Calculations on vacancy-mediated La diffusion in CuAl₂ (copper dialuminide) (I4/mcm, tetragonal) (Al-site substitutional–vacancy pair, vacancy also on the Al site) with optB86b-vdW on r2SCAN geometries (remark: not checked against measurements; an upper bound; activation energies built on it missed their lab check) yield a migration barrier within the (110) plane of 2.05 eV, an upper bound on the 3D migration barrier of 2.23 eV and an energy of the highest solute–vacancy exchange transition state above the lowest-energy solute–vacancy pair of 1.69 eV.

With HSE06, we obtain for interstitial H near the interface of nitrided SiO2 on the polar faces of 4H-SiC (4.7 Å into the 4H-SiC from interface 2, the C face, (000-1), of 4H-SiC against nitrided SiO2, bonded to 1 C at charge +1, bonded to 4 Si at charge -1, Fermi level at the VBM of 4H-SiC, against H2 molecules) (remark: one site in one model; its depth differs with its charge; not checked against measurements) a formation energy of the -1 charge state of 4.26 eV.

Calculations on the Be–P complex (Beᵢ–P_N) in GaN (gallium(III) nitride) (charge +1, spin 1/2, about Cs symmetry, nucleus: Ga with 3 N at 1.92 Å and 1 P at 2.24 Å, 4.3 Å from the atom with the most spin) with HSE06 (remark: this charge is never the stable one; the isotropic part lacks core polarization) yield a ⁶⁹Ga principal hyperfine coupling constant (smallest in magnitude) of 169 MHz, an intermediate-magnitude principal value of the ⁶⁹Ga hyperfine tensor of 169 MHz and a ⁶⁹Ga A-tensor eigenvalue of largest magnitude of 193 MHz.

With r2SCAN+rVV10//rev-vdW-DF2, we obtain for dmap elimination, SiI₂OCH(CH₂N(CH₃)₂)(CH₃)* → dmap* + SiI₂*, on Ni/Si-terminated NiSi(010) (b < a < c axis convention) (dmap: 1-dimethylamino-2-propoxide) (remark: the same calculation in rev-vdW-DF2 missed its lab check; the surface itself rearranges) a transition-state energy relative to the adsorbed reactant of 0.56 eV.

With r2SCAN, we obtain for V_In near the HfO₂/In-terminated InAs(001) interface (6.7 Å into the InAs from interface 2, the lower cation-terminated (001) face of InAs against HfO2, at a site bonded to 4 As) (remark: one site in one model; one charge is only metastable; the defect moves or rebonds away from this site; a broken-symmetry spin state; the same calculation in HSE06 missed its lab check) a Fermi level position above the InAs VBM where the stable charge state changes between 0 and -1 of 0.43 eV.

With r2SCAN with half a core hole, we obtain for an O atom (neighbours Zn at 1.91 Å (which has 4 O), Zn at 1.93 Å (4 O), In at 2.06 Å (5 O)) in amorphous oxide with a metal composition of In:Ga:Zn = 1:1:2 (quenched, defect-free, sample ID 7, 1 eV broadening applied, energy calibrant: measured ZnO peak) (remark: not checked against measurements; a learned potential made the glass) an O K-edge XAS peak cross-section (1st of 4 peaks) of 1.13 Mb, an O K-edge XANES peak height (absolute cross section, 2nd of 4 peaks) of 0.76 Mb, an O K-edge XANES peak cross-section (peak 3 of 4) of 0.56 Mb and an O K-edge absorption cross section at the 4th of 4 peaks of 0.58 Mb.

With r2SCAN+rVV10, we obtain for (Si, C)-codoped AlN in the layered hexagonal structure (buckling fixed at zero, 8.33% cation and 8.33% anion substitution, respectively) (zero external stress, random alloy modelled by one Al₄₄Si₄C₄N₄₄ SQS) a V per cation of 19.45 Å^3 and a c/a of 1.276.

With RPBE//rev-vdW-DF2, we obtain for the elementary step hfac* + HCOOH* → H(hfac)* + HCOO* over Rh(100) (Hhfac: hexafluoroacetylacetone (enol), hfac: hexafluoroacetylacetonate) (remark: not checked against measurements) an energy of reaction with all species adsorbed separately of -0.48 eV.